Calculated properties

We ran RPBE//r²SCAN+rVV10 on the reaction I(g) → I(surface) on initially unpassivated aluminum (100) surface with iodine adsorbed to an areal density of 3.1 atoms/nm² (1.27 nm² cell) (remark: r2SCAN+rVV10 missed its lab check; a rebuilt layer, which a real surface needn't reach) and found that its mean reaction energy (from zero up to this coverage) is -2.13 eV.
We ran RPBE on r²SCAN geometries on one impact of a neutral 25 eV He atom on rearranged configuration of F- and NH-bearing amorphous Si₃N₄ (incident along the normal, aimed at a point 0.1 Å from the highest Si atom, on a line that passes 0.69 Å from F 0.6 Å above the top and 0.10 Å from Si 0.8 Å below the top, slab at 0 K, at the moment of the greatest force on the projectile) (remark: not checked against measurements; one trajectory, not a mean; a learned potential made the glass) and found that its potential energy (relative to the slab at rest and the projectile far away) is 11.72 eV.
When the complex formed by fluorine at the oxygen position and lanthanum at the zirconium position in HZO in Pc (polar orthorhombic phase, Hf and Zr in alternate (001) planes, charge +1, spin 1/2, on the O site with 2 Hf and 1 Zr at a mean 2.11 Å, about C1 symmetry, nucleus: Hf with 7 O at 2.02 to 2.27 Å, 4.02 Å from the atom with the most spin) is calculated with r²SCAN on HSE06 geometries (remark: a lower, rearranged state exists; the isotropic part lacks core polarization), the isotropic ¹⁷⁷Hf hyperfine coupling a is 11.9 MHz and the axial ¹⁷⁷Hf hyperfine coupling b (A∥ = a + 2b) is 5.16 MHz.
When Be on C's site next to O on C's site in C in Fd-3m (net spin 1 μB at charge +1 and 0 μB at charge 0) is calculated with HISS (remark: such values missed their lab check), the vertical emission energy if radiative (electron capture at charge +1) is 4.98 eV, the vertical photoionization energy (electron release from charge 0) is 5.81 eV, the vertical emission energy if radiative (hole capture at charge 0) is 0.21 eV and the vertical photoionization energy (hole release from charge +1) is 1.04 eV.
We ran HSE06 hybrid DFT on the Si DB (back-bond neighbors: 1 Ge, 1 O, 1 Si) near the SiO₂/strained Si₀.₅Ge₀.₅(001) interface (in-plane lattice constant of Si) (0.7 Å into the Si0.5Ge0.5 from interface 2, total charge -1, reaction: Si-H + H in a bond of the channel → bare Si + H2) (remark: one path at one site in one model; the bonds that change differ from those named; this method missed its lab check) and found that its forward barrier is 1.21 eV.
We ran HSE06 hybrid DFT on Y on Al's site next to Zn on Al's site in alpha-Al2O3 in R-3c (charge +2, spin 3/2, about C1 symmetry, nucleus: O with 3 Al at 1.90 to 1.96 Å, 2.81 Å from the atom with the most spin) (remark: the ground state is unsure) and found that its isotropic ¹⁷O hyperfine coupling a is -17.2 MHz, its axial ¹⁷O hyperfine coupling b (A∥ = a + 2b) is -36.6 MHz, its quadrupole coupling eQVzz/h of ¹⁷O is -11.0 MHz, its field-gradient asymmetry η is 0.20, its net spin on the atom (in its Voronoi cell) is 0.686 electrons and its net s spin on the atom (in its PAW sphere) is 0.011 electrons.
We ran HSE06 ΔSCF on a Si atom (bonded to 1 H at 1.60 Å and 3 Si at 2.33 to 2.35 Å; bonded to the added H; 6.9 Å into the Si from the Si/SiO2 interface at the channel's lower face) at interstitial H (charge +1; 7.8 Å into the Si from the Si/SiO2 interface at the channel's lower face) in a stack of ZrO₂/SiO₂/Si(001) (remark: atoms' shifts narrowly missed their lab check; one small model of the interface; the frozen core made Si's shifts 12% too large in test molecules) and found that its core-level Si 2p binding-energy shift (relative to the same atom without the defect) is 1.04 eV.
We ran LAK on r²SCAN geometries on an O atom (bonded to 3 Ga; 3.89 Å from the defect) at an O vacancy holding one H (charge +1; as H on metal; the missing O was bonded to 3 Ga; nearest metals Ga at 1.8 Å, Ga at 2.1 Å, Ga at 2.4 Å, Ga at 3.2 Å and Ga at 3.5 Å) in amorphous Ga2O3 (remark: such values missed their lab check; a learned potential made the glass) and found that its quadrupole coupling C_Q of ¹⁷O is 5.15 MHz.
When an ordered monolayer of the carboxylic acid C19H38O2 (R-COOH → RCOO* + H*, R = octadecyl, H* on a surface anion) on uncoated GaN(101̄0) substrate (4.06 molecules per nm², 2 per cell) is calculated with rev-vdW-DF2, the number of gauche bonds in the tails is 0 per cell, the mean number of bonds to the surface is 1.5 per molecule and the mean bond length from the molecule's O to the surface's Ga is 1.95 Å.
When the homogeneous gas reaction in which RhCl(CO)₂ and SiF₄ swap ligands to yield RhF(CO)₂ and SiClF₃ is calculated with ωB97M-V//ωB97X-D3(BJ) (remark: not checked against measurements), the reaction enthalpy at 298 K is 117.5 kJ/mol, the Gibbs energy of reaction at 100 °C and 1 bar is 112.1 kJ/mol, the Gibbs energy of reaction at 200 °C and 1 bar is 110.3 kJ/mol, the Gibbs energy of reaction at 300 °C and 1 bar is 108.5 kJ/mol and the Gibbs energy of reaction at 400 °C and 1 bar is 106.6 kJ/mol.
When the elementary step CH₂CH(CH₂)O* + * → CH₂CH(CH)O* + H* on Rh(100) is calculated with r²SCAN+rVV10//rev-vdW-DF2 (remark: not checked against measurements), the reaction energy (each species adsorbed separately) is 0.04 eV.
We ran RPBE//rev-vdW-DF2 on the reaction Co(iPr-amd)2* → Co(CH3CH(CH3)NC(CH2)NCH(CH3)CH3)(iPr-amd)* + H* on Si-terminated CoSi2(111) precovered with 16.1 Si per nm² (1.49 nm² cell, iPr-amd: N,N'-diisopropylacetamidinate) (remark: may be bound too weakly, as this method favours another spin) and found that its energy of the transition state relative to the gas-phase reactant is 1.80 eV.
We ran LAK on r²SCAN geometries on a Zn atom (bonded to 4 O; 2.46 Å from the defect) at interstitial H (charge -1; as a hydroxyl; nearest metals Zn at 2.5 Å, Zn at 2.5 Å, Zn at 2.8 Å, Zn at 2.9 Å and Ga at 3.0 Å) in amorphous Ga-Zn oxide (Ga:Zn = 1:5) (remark: such values missed their lab check; a learned potential made the glass; metals trap two of the electrons, and in HSE06 such forms are almost never as stable as charge +1; includes a lasting rearrangement of the glass) and found that its quadrupole coupling C_Q of ⁶⁷Zn is -20.5 MHz.
We ran G0W0@ωB97X-D3(BJ)//ωB97X-D3(BJ) on gaseous ZrCl4(NHMe2) (name: tetrachloro(dimethylamine)zirconium) (remark: not checked against measurements) and found that its binding energy of occupied level 13 (counted from the highest, with levels of like energy grouped) is 18.2 eV, its binding energy of occupied level 14 (counted from the highest, with levels of like energy grouped) is 22.3 eV, its binding energy of occupied level 15 (counted from the highest, with levels of like energy grouped) is 24.0 eV, its binding energy of occupied level 16 (counted from the highest, with levels of like energy grouped) is 24.1 eV, its binding energy of occupied level 17 (counted from the highest, with levels of like energy grouped) is 24.4 eV and its binding energy of occupied level 18 (counted from the highest, with levels of like energy grouped) is 29.8 eV.
We ran RPBE on r²SCAN geometries on iridium at the carbon position in hexagonal tungsten carbide in P6̄m2 (remark: not checked against measurements) and found that its solution energy (against bulk Ir and diamond) is 7.76 eV.
When the complex formed by chlorine at the oxygen position and interstitial fluorine in m-zirconia (charge -1, spin 1/2, on the O site with 3 Zr at a mean 2.09 Å, about C1 symmetry, nucleus: Zr with 7 O at 2.06 to 2.28 Å, 3.16 Å from the atom with the most spin) is calculated with r²SCAN on HSE06 geometries, the net spin on the atom (in its Voronoi cell) is 0.138 electrons.
When gold at the titanium position in rutile titanium dioxide (net spin 1 μB at charge 0 and 0 μB at charge -1, in a metastable form at charge 0 and -1) is calculated with DD-r²SCAN + one-dimensional multiphonon theory with HSE06 coupling (remark: one charge is never the lowest (negative U); depends on the cell's size; a lower state was found; such values missed their lab check badly, and real capture can be far faster), the direct multiphonon capture cross-section at 300 K (electron capture at charge 0) is 1.4e-18 cm².
When an O atom (bonded to 4 Zn; 3.94 Å from the defect) at interstitial H (charge +1; as a hydroxyl; nearest metals Ga at 2.4 Å, Zn at 2.4 Å, Zn at 2.5 Å, Zn at 2.9 Å and Zn at 3.0 Å) in amorphous Ga-Zn mixed oxide with a molar Ga-to-Zn ratio of 1:2 is calculated with LAK on r²SCAN geometries (remark: such values missed their lab check; a learned potential made the glass; includes a lasting rearrangement of the glass), the quadrupole coupling C_Q of ¹⁷O is -1.69 MHz.
We ran transition-state theory with Eckart tunneling on PW6B95-D3(BJ)//ωB97X-D3(BJ) on the gas-phase ligand exchange GaF3 + SiH(CH3)3 → GaHF2 + SiF(CH3)3 (remark: not checked against measurements; overstated, as the saddle lies below the reactants) and found that its log10 of the rate constant in cm³ molecule⁻¹ s⁻¹ (100 °C, high-pressure limit) is -11.7, its log10 of the rate constant in cm³ molecule⁻¹ s⁻¹ (200 °C, high-pressure limit) is -12.3, its log10 of the rate constant in cm³ molecule⁻¹ s⁻¹ (300 °C, high-pressure limit) is -12.7 and its log10 of the rate constant in cm³ molecule⁻¹ s⁻¹ (400 °C, high-pressure limit) is -12.9.
We ran HSE06 hybrid DFT on V_Si near the SiO₂/4H-SiC(112̄0) interface (6.8 Å into the 4H-SiC from interface 1, at a site bonded to 4 C) (remark: one site in one model; the defect moves or rebonds away from this site) and found that its net spin moment (charge state +1) is 1 μB, its shortest distance across the vacancy, C-C (charge state +1) is 1.56 Å and its largest Hirshfeld spin of one atom, on C (charge state +1) is 0.46 μB.
We ran optB86b-vdW on r²SCAN geometries on yttrium diffusing by the vacancy mechanism in cubic hafnium carbide in Fm3̄m (on Hf's site, paired with a vacancy of Hf, rich limits set by the pure elements or spontaneous vacancies, ignoring other compounds) (remark: the same calculation in r2SCAN missed its lab check; a lower path may be missing; diffusion in real samples may be far faster) and found that its activation energy of diffusion with equilibrium vacancies (Hf-rich) is 12.67 eV and its activation energy of diffusion with equilibrium vacancies (C-rich) is 11.26 eV.
We ran r²SCAN+rVV10 on the band of the rock of CH3 bonded to Si (mixed with the antisymmetric Si-C stretch of CH3 bonded to Si; the 3rd highest in wavenumber of 3 such; 2 modes per cell) at the reacting site before the step O-SiMe3* + Si2Cl6 → O-Si(SiCl3)Cl2* + SiMe3Cl (earlier: SiMe3(NMe2) binds at O-H and loses NMe2 as HNMe2; SiCl3 = trichlorosilyl) on α-cristobalite SiO₂(101) surface with 4.9 single silanol groups per nm² (1.6 nm² cell) (remark: less sure, as it couples to atoms that were held) and found that its share of the named motion in the band is 58 %.
We ran rev-vdW-DF2 on TiCpCl3 adsorbed on Al-terminated γ-TiAl(110) precovered with 5.8 C2H5 per nm² (1.37 nm² cell) (remark: the surface itself rearranges; may include a further rebuilding of the surface) and found that its longest Ti-C bond length within the adsorbate is 2.37 Å, its C-C bond length within the adsorbate is 1.42 Å and its longest Ti-Cl bond length within the adsorbate is 2.24 Å.
We ran DFT (PBEsol) on the band of the symmetric Si-C stretch of CH3 bonded to Si (one mode per cell) at the reacting site after the step S-H* + SiMe3(NMe2) → S-SiMe3* + HNMe2 on one-third dissociated H₂S monolayer on zinc-blende ZnS(110) (one molecule per surface Zn, fragments SH and H) (1.2 nm² cell) (remark: not checked against measurements; the product may have lower forms; rough, from few k-points) and found that its infrared intensity (per cell, summed over both in-plane directions) is 2.1 km/mol.